First-principles data

- IrO2 (P4_2/mnm), N bound to the O vacancy: r²SCAN (remark: not checked against measurements) log₁₀(N_vac/N_host) for a trapped N fraction of 0.5 at T = 100 °C -77.1, log₁₀(N_vac/N_host) for a trapped N fraction of 0.5 at T = 400 °C -42.7, log₁₀(N_vac/N_host) for a trapped N fraction of 0.5 at T = 800 °C -26.8
- Mo3Si (Pm-3n), N bound to the Mo vacancy: RPBE on rescaled r²SCAN geometries (remark: not checked against measurements) log₁₀(N_vac/N_host) for a trapped N fraction of 0.5 at T = 100 °C -22.8, log₁₀(N_vac/N_host) for a trapped N fraction of 0.5 at T = 400 °C -12.9, log₁₀(N_vac/N_host) for a trapped N fraction of 0.5 at T = 800 °C -8.3